## tetragonal HgNaSbS$_{4}$ in #82
HSE06 results
ΔE$_{f}$: -0.42 eV per atom

## monoclinic Mo$_{2}$GeSi$_{3}$ in #8
r2SCAN+SOC results
ΔE$_{f}$: -0.36 eV per atom

## orthorhombic MoVN in #74
SevenNet-l3i5 (machine-learned potential) results
remark: doubtful: it relaxed to a cell whose proportions differ from the given one's by over 8%
ΔE$_{f}$: -0.62 eV per atom

## trigonal InVNbC in #164
PET-OMAD-S (machine-learned potential) results
ΔE$_{f}$: -0.46 eV per atom

## PtNi2Cu3 in P-6m2
rSCAN results
remark: doubtful: it includes the strain energy of another functional's geometry
ΔE$_{f}$: 0.04 eV per atom

## monoclinic CdMg$_{2}$TeSe$_{2}$ in #9
SevenNet-0 (machine-learned potential) results
ΔE$_{f}$: -0.94 eV per atom

## Cu3Au-type Cu$_{3}$Pd
PET-MAD-S 1.6 (machine-learned potential) results
ΔE$_{f}$: -0.10 eV per atom

## monoclinic PbCdSr$_{2}$Te$_{4}$ in #10
LDA results
remark: doubtful: it includes the strain energy of another functional's geometry
ΔE$_{f}$: -0.94 eV per atom

## Cd2Hg2ZnTe5 in Cm
PBEsol results
ΔE$_{f}$: -0.28 eV per atom

## triclinic InCu$_{2}$BTe$_{3}$Se in #1
PBEsol results
ΔE$_{f}$: -0.05 eV per atom

## orthorhombic Hg$_{4}$Se$_{3}$Te in #38
SevenNet-l3i5+D3(BJ) (machine-learned potential) results
ΔE$_{f}$: -0.15 eV per atom

## tetragonal In$_{3}$O$_{4}$I in #123
PBEsol results
ΔE$_{f}$: -1.19 eV per atom

## K2TeO4 in I4/mmm
PBEsol results
ΔE$_{f}$: -1.49 eV per atom

## Rb2SeO2F4 in I4/mmm
LDA results
ΔE$_{f}$: -2.06 eV per atom

## BiSc3In2N6 in P3m1
PBEsol results
ΔE$_{f}$: -0.81 eV per atom

## orthorhombic Ga$_{3}$PAsSb in #20
HSE06 results
ΔE$_{f}$: -0.38 eV per atom

## chalcopyrite zinc tin nitride
HSE06 results
ΔE$_{f}$: 0.03 eV per atom

## CdSnO2 in I-42d
r2SCAN results
ΔE$_{f}$: -0.99 eV per atom

## tetragonal Ag$_{3}$PtSc$_{4}$ in #123
PET-OMat-S (machine-learned potential) results
ΔE$_{f}$: -0.53 eV per atom

## SrMgCu2 in R3m
optPBE-vdW results
ΔE$_{f}$: -0.09 eV per atom

## trigonal Zn$_{2}$Rh$_{3}$Sb in #164
r2SCAN-L results
remark: doubtful: it includes the strain energy of another functional's geometry
ΔE$_{f}$: -0.41 eV per atom

## GaBr2I in C2/m
rev-vdW-DF2 results
ΔE$_{f}$: -0.58 eV per atom

## tetragonal MoNb$_{3}$Ti$_{4}$N$_{4}$ in #107
AM05 results
remark: doubtful: it includes the strain energy of another functional's geometry
ΔE$_{f}$: -1.08 eV per atom

## tetragonal MoNbTi$_{3}$Si$_{3}$ in #99
PBEsol results
ΔE$_{f}$: -0.41 eV per atom

## tetragonal PtMo$_{2}$Ti$_{3}$ in #123
r2SCAN results
ΔE$_{f}$: -0.44 eV per atom

## CaAgIn2 in Cmcm
PET-OMat-S (machine-learned potential) results
ΔE$_{f}$: -0.36 eV per atom

## NaZnAs in P63/mmc
PBEsol results
ΔE$_{f}$: -0.38 eV per atom

## orthorhombic IrCoGe$_{2}$ in #26
PBEsol results
ΔE$_{f}$: -0.31 eV per atom

## trigonal PtRh$_{2}$Ru$_{3}$ in #156
MS2 results
ΔE$_{f}$: 0.03 eV per atom

## cubic Sn$_{6}$SiS$_{4}$O$_{4}$ in #216
r2SCAN results
remark: doubtful: it includes the strain energy of another functional's geometry
ΔE$_{f}$: -0.98 eV per atom

## hexagonal IrScSi in #189
PBEsol results
ΔE$_{f}$: -1.15 eV per atom

## B6P2AsSb3 in P3m1
PBEsol results
ΔE$_{f}$: 0.17 eV per atom